silicon, pair made of H in an interstitial position and substitutional Ag, net spin 1 μB at charge +1 and 2 μB at charge 0; HISS (remark: the spin is unsure; such values missed their lab check); vertical emission energy for radiative electron capture at charge state +1: 1.02 eV; vertical absorption energy for exciting an electron from the defect at charge 0 to the conduction band: 1.27 eV; vertical photoluminescence energy for hole capture at charge 0: 0.15 eV; E_opt (vertical), hole photoionization to the valence band from charge +1: 0.40 eV
CH2C(CH)CH2 on Ru(10-15); RPBE//rev-vdW-DF2 (remark: the same calculation in rev-vdW-DF2 missed its lab check); formation energy referenced to gas-phase CH4 and H2: 3.91 eV